{"compound": "bare Co(0001) versus amorphous SiO2 with 4.1 OH per nm²", "system": "initial uptake of MoCl5 after the inhibitor 3-hexyne (100 Pa; a layer with a one-molecule gap in each cell wherever it stays), precursor at 10 Pa", "method": "transition-state theory on optB88-vdW//r2SCAN+rVV10 (no better than guessing on published processes)", "remark": "r2SCAN+rVV10 missed its lab check on sticking probabilities; first steps on ideal surfaces, not a film's selectivity; one patch of a glass that a learned potential made; the slab has a lower form; this approach missed its lab check on selectivity; uptake on Co(0001) may be too high; uptake on SiO2 may be too low", "log10 of the uptake selectivity for Co(0001) over SiO₂ (ratio of rates) at 250 °C": 0.0, "log10 of the uptake selectivity for Co(0001) over SiO₂ (ratio of rates) at 400 °C": -0.5}